DFT results

amorphous gallium-zinc oxide (5:1 Ga:Zn), Ga atom (bonded to 4 O; 3.73 Å from the defect) at an O vacancy (charge 0; the missing O was bonded to 3 Ga; nearest metals Ga at 1.6 Å, Ga at 1.6 Å, Ga at 2.9 Å, Zn at 3.7 Å and Ga at 3.7 Å) by r2SCAN (remark: such values missed their lab check; a learned potential made the glass) => quadrupole coupling C_Q of ⁷¹Ga 10.4 MHz, field-gradient asymmetry η 0.55
amorphous indium-gallium oxide (1:5 In:Ga), Ga atom (bonded to 4 O; 1.91 Å from the defect) at an O vacancy (charge +2; the missing O was bonded to 3 Ga; nearest metals Ga at 1.9 Å, Ga at 1.9 Å, Ga at 2.0 Å, Ga at 3.5 Å and Ga at 3.6 Å) by LAK on r²SCAN geometries (remark: such values missed their lab check; a learned potential made the glass) => quadrupole coupling C_Q of ⁷¹Ga -17.6 MHz